Simulation summary

Crystal  Symmetry  Functional  Result
Ag2UO2F4  C2/m  r2SCAN  electron band mass 33.00 m₀
Ca1 Ge2 Ni1 Rh1  I-4m2, #119  r2SCAN  formation enthalpy -0.67 eV atom⁻¹
C10H14Cl2F5N3Ti  C2/c, #15  r2SCAN+rVV10  energy above the hull (EAH) 392 meV per atom; cohesive energy per atom 4.46 eV atom⁻¹; volumetric mass density 1.78 g/cm3
Cu1 Mo2 Ni6  P42/mnm, #136  r2SCAN  Re εr at 633 nm wavelength 11; ε″(633 nm) 43
C20H32Ag2N6O6P2  P-1, #2  r2SCAN+rVV10  calculated Eg^dir 2.59 eV
Rb3HPo  Pm-3m  r2SCAN with spin–orbit coupling  energy separation of the spin-split valence bands 0.00 meV; k-linear spin-splitting coefficient of the valence band 0.00 eV Å; magnitude of the conduction-band spin splitting 0.00 meV; conduction-band spin-splitting coefficient α 0.00 eV Å
C1 Ni2 V4  Fd-3m, #227  r2SCAN  shortest V–C distance 2.02 Å; shortest V–Ni distance 2.35 Å
Pt1 Sn1  Pnma, #62  r2SCAN  density of states at the Fermi energy including spin-orbit interaction 0.23 per eV per atom
Al2 Fe1 Ti6  P-62m, #189  r2SCAN  occupation n_3d per Ti atom 2.9; occupied Ti 3d band center relative to the Fermi level -1.30 eV; occupation n_3d per Fe atom 7.0; occupied Fe 3d band center relative to the Fermi level -1.93 eV; occupation n_3p per Al atom 2.6; occupied Al 3p band center relative to the Fermi level -2.26 eV
Ac2ScCrO6  P21/c  r2SCAN+U shifted to the HSE06 gap  static refractive index n(0) 2.09; ε_inf 4.36; refractive index at 589 nm 2.13; birefringence Δn at long wavelengths 0.019; birefringence Δn at 589 nm 0.020; Abbe number Vd 42
C15H18O5  P21  r2SCAN  r²SCAN bandgap excluding SOC 2.92 eV
Fe1 Ir2 Y2  Immm, #71  r2SCAN  modulus of elasticity in shear 41.4 GPa; Young modulus 113 GPa; transverse contraction ratio 0.36; volumetric mass density 10.4 g/cm3; bulk modulus (K) 134 GPa; universal anisotropic index 0.56